{"formula": "In3Ga2Te5", "sg": "I4/mmm", "case": "(110) surface, 12.1 Å film", "xc": "r2SCAN+SOC", "remark": "doubtful: it includes the strain energy of another functional's geometry", "surface energy γ [J/m²]": 0.18}
{"formula": "tetragonal intermetallic Y3ScAg2 (101) surface", "sg": "P4/mmm", "case": "t_film = 6.8 Å", "xc": "DFT-r2SCAN", "surface energy γ [J/m²]": 1.14}
{"formula": "tetragonal OsCoSr2O6 (100) surface", "case": "t_film = 5.5 Å", "xc": "DFT-r2SCAN", "surface energy γ [J/m²]": 1.17}
{"formula": "trigonal intermetallic Ta5Mo (10-10) surface", "sg": "P-3m1", "case": "t_film = 4.0 Å", "xc": "DFT-PBEsol", "surface energy γ [J/m²]": 3.07}
{"formula": "Co5GeSi4", "sg": "P4/m", "case": "(110) surface, 4.5 Å film", "xc": "PET-OMat-S (machine-learned potential)", "surface energy γ [J/m²]": 1.81}
{"formula": "orthorhombic magnesium hafnium oxide MgHf2O5 (010) surface", "sg": "Cmcm", "case": "t_film = 10.3 Å", "xc": "DFT-PBEsol", "surface energy γ [J/m²]": 1.80}
{"formula": "orthorhombic gadolinium silicide GdSi (010) surface", "sg": "Pnma", "case": "t_film = 7.7 Å", "xc": "DFT-HSE06", "remark": "doubtful: it includes the strain energy of another functional's geometry", "surface energy γ [J/m²]": 1.08}
{"formula": "tetragonal intermetallic Ag5Ga4 (110) surface", "sg": "I4/mmm", "case": "t_film = 21.0 Å", "xc": "GAM", "remark": "doubtful: it includes the strain energy of another functional's geometry", "surface energy γ [J/m²]": 0.43}
{"formula": "orthorhombic ordered LaP0.2As0.8 (010) surface", "sg": "Immm", "case": "t_film = 6.1 Å", "xc": "PET-OMat-S (machine-learned potential)", "surface energy γ [J/m²]": 0.53}
{"formula": "NaRhF6", "sg": "Fm-3m", "case": "(001) surface, 4.2 Å film", "xc": "DFT-PBEsol", "surface energy γ [J/m²]": 0.08}
{"formula": "hexagonal CsPo (11-20) surface", "sg": "P6_3/mmc", "case": "t_film = 9.3 Å", "xc": "DFT-HSE06", "remark": "doubtful: it includes the strain energy of another functional's geometry", "surface energy γ [J/m²]": 0.20}
{"formula": "tetragonal intermetallic V5Cr4Ni (110) surface", "sg": "P4/mmm", "case": "t_film = 8.2 Å", "xc": "DFT-PBEsol", "surface energy γ [J/m²]": 3.03}
{"formula": "monoclinic calcium scandium hafnium arsenide Ca3Sc2HfAs6 (010) surface", "sg": "C2/m", "case": "t_film = 17.7 Å", "xc": "MACE-MPA-0 (machine-learned potential)", "surface energy γ [J/m²]": 0.75}
{"formula": "tetragonal yttrium scandium antimonide Y4ScSb5 (100) surface", "sg": "I4/m", "case": "t_film = 9.6 Å", "xc": "DFT-r2SCAN", "surface energy γ [J/m²]": 0.81}
{"formula": "tetragonal intermetallic YPdBi2 (100) surface", "sg": "P4/nmm", "case": "t_film = 6.9 Å", "xc": "BLYP", "remark": "doubtful: it includes the strain energy of another functional's geometry", "surface energy γ [J/m²]": 0.35}
{"formula": "La2RhAs2", "sg": "P63/mmc", "case": "(11-20) surface, 8.5 Å film", "xc": "r2SCAN+rVV10", "surface energy γ [J/m²]": 1.34}
{"formula": "Ru2CoNi2Al3", "sg": "R3m", "case": "(11-20) surface, 6.1 Å film", "xc": "r2SCAN+rVV10", "remark": "doubtful: it includes the strain energy of another functional's geometry", "surface energy γ [J/m²]": 2.41}
{"formula": "double perovskite RuNiLa2O6 (010) surface", "case": "t_film = 8.5 Å", "xc": "DFT-r2SCAN", "surface energy γ [J/m²]": 1.36}
{"formula": "monoclinic mercury indium lead chloride HgIn2PbCl4 (010) surface", "sg": "C2/m", "case": "t_film = 4.3 Å", "xc": "PET-OMat-S (machine-learned potential)", "surface energy γ [J/m²]": 0.10}
{"formula": "monoclinic Ag2BaSiSe2Te2 (100) surface", "sg": "C2", "case": "t_film = 11.0 Å", "xc": "vdW-DF-cx", "remark": "doubtful: it includes the strain energy of another functional's geometry", "surface energy γ [J/m²]": 0.37}
{"formula": "rhombohedral ordered W1.5Mo1.5Al (10-10) surface", "sg": "R32", "case": "t_film = 8.1 Å", "xc": "DFT-PBEsol", "surface energy γ [J/m²]": 3.23}
{"formula": "Sr2CuO2ClI", "sg": "I4mm", "case": "(100) surface, 9.9 Å film", "xc": "BEEF-vdW", "remark": "doubtful: it includes the strain energy of another functional's geometry", "surface energy γ [J/m²]": 0.77}
{"formula": "Sr2PdAg", "sg": "P4/mmm", "case": "(110) surface, 7.9 Å film", "xc": "PET-OMAD-S (machine-learned potential)", "surface energy γ [J/m²]": 0.55}
{"formula": "Sc2HfIn", "sg": "P4/mmm", "case": "(110) surface, 4.6 Å film", "xc": "DFT-PBEsol", "surface energy γ [J/m²]": 1.26}